DFT results

rev-vdW-DF2 predicts that the reaction Ir(C2H4)2(Cp)* → Ir(C2H4)(Cp)* + C2H4* on Ir(211) (remark: this method puts whole depositions too far uphill) has a ΔE_rxn (species adsorbed separately) of -1.82 eV.

r2SCAN+rVV10 gives a polar o-phase (Pca21) Hf0.5Zr0.5O2 (001) film with 6 layers of metal ions and vacuum on both sides (polar axis c, Hf and Zr in alternate planes, at +1.5% biaxial strain, bare, faces named by its polarization as cut) (remark: not checked against measurements; the film left that phase as it relaxed, and what it became depends on the search) a slab excess energy over the equally strained bulk, divided by the combined area of both faces of 1.877 J m-2, an E − E_bulk(monoclinic P21/c, unstrained) of 593.0 meV per cation and a vacuum level step across the film (positive-polarization side minus negative-polarization side) of 0.00 eV.

PBEsol predicts that the band of the Si-O stretch of OH bonded to Si (mixed with the motion of the slab's own bonds; the lower in wavenumber of 2 such; one mode per cell) at the reacting site after the step O-H* + HfCl4 → O-HfCl3* + HCl on α-cristobalite SiO2(101) with a single-silanol density of 4.9 nm⁻² (simulation cell of 1.6 nm²) (remark: not checked against measurements; the product may have lower forms) has an absolute IR intensity A per cell (E-field perpendicular to the surface) of 73 km/mol.

r2SCAN+rVV10 on rescaled rev-vdW-DF2 geometries predicts that the Ti(0001) slab with a single N-for-Ti substitution at 4.5 Å depth (relaxed N position: off-site) (remark: the same calculation in rev-vdW-DF2 missed its lab check on pure metals; magnetic, but relaxed without spin) has a substitution energy of N for Ti (N referenced to gas-phase NH3 minus 3/2 H2, Ti to solid Ti) of -0.48 eV.

HSE06-D3(BJ)//r2SCAN+rVV10 predicts that the reaction P (second layer) + Ge (top layer) → P (top layer) + Ge (second layer) (direct exchange between the top two layers; the two bonded atoms swap places directly, with no adatom or vacancy to help) on clean Ge(001)-(2×1) (surface supercell of 2.56 nm²) (remark: not checked against measurements; its electronic state is in doubt) has a reaction barrier starting from an intermediate, E_act of 1.75 eV, a ΔE‡_rev of 1.85 eV and an overall energy barrier (largest rise from any state to a later one) of 1.75 eV.

PBE0-D3(BJ)//ωB97X-D3(BJ) gives the dipolar dissociation (DD) channel e⁻ + GeF2Br → Br⁻ + [GeF2]⁺ + e⁻ (gas phase) (remark: not checked against measurements) a thermodynamic energy threshold E_thr at 0 K of 9.39 eV.

HSE06 (partly with r2SCAN force constants) + T-matrix and Boltzmann transport predicts that the point defect Al_i in diamond (carbon) (charge state +2, 1 unpaired electron, free-carrier scattering neglected) (remark: the same calculation in r2SCAN missed its lab check on dopants that give free carriers; leaves out scattering by the defect's spin or reorientation; rough, as it's largely extrapolated to long waves; from a small supercell, whose images affect the defect strongly) has a phonon thermal conductivity at 300 K and a defect density of 1 × 10²¹ cm⁻³ of 248 W/m·K.

CCSD(T)//ωB97X-D3(BJ) predicts that the reaction of BCl3 with SiH4 to form BCl2SiH3 and HCl in the gas phase (remark: not checked against measurements) has a ΔrH(298 K) of 89.2 kJ mol⁻¹.

ωB97M-V//r2SCAN+rVV10 predicts that AlMe2(OiPr) adsorbed on bare amorphous InGaZnO4 (coverage 0.86 per nm², intact) (remark: not checked against measurements; one small patch, and a learned potential made the glass; counts from the monomer, though the vapour can be largely dimers) has an adsorption energy, negative when adsorption is favourable of -3.42 eV.

RPBE//rev-vdW-DF2 predicts that the (130) surface plane of scandium monosilicide (ScSi) in Cmcm (outer planes as cut: Si/Sc/Sc/Si at depths of 0.0/0.4/0.8/1.2 Å, axes: 4.0 × 9.9 × 3.7 Å) (remark: not checked against measurements) has an electron work function of 3.85 eV.

scalar-relativistic Hartree-Fock predicts that an isolated pair of neutral C and Sn atoms (lowest electronic state found, relative to the separate atoms) (remark: not checked against measurements) has a two-body interaction energy at 0.15 Å separation of 9869.5 eV, a two-body interaction energy at 0.2 Å separation of 5784.9 eV, a two-body interaction energy at 0.25 Å separation of 3614.8 eV, a two-body interaction energy at 0.3 Å separation of 2370.9 eV, a two-body interaction energy at 0.35 Å separation of 1632.6 eV and a two-body interaction energy at 0.4 Å separation of 1173.3 eV.

RPBE//r2SCAN+rVV10 gives the etch step (*Ge)SiCl3 → *GeCl + SiCl2(g) (SiCl2 leaving; once the site has reacted with 2 HCl) on Si0.5Ge0.5(100)-(2×1), with one Cl on each dimer atom (at the Si that starts bonded to Cl at 2.03, Cl at 2.03, Cl at 2.04 and Ge at 2.43 Å, whose 2.03 Å bond breaks, whose 2.43 Å bond breaks, 1.22 nm² cell) (remark: not checked against measurements; includes the strain of a crowded layer; may include the relief of strain in an etched pit; one random arrangement of the alloy) a reaction energy (to the adsorbed products, before desorption) of 0.71 eV.